Simulation summary

RPA@r2SCAN predicts that InB3N4 (P-4m2, tetragonal) has a ΔH_f of -0.52 eV/atom. DFT (LDA) predicts that Mg4CuAl (I422, tetragonal) has a ΔH_f of -0.05 eV/atom.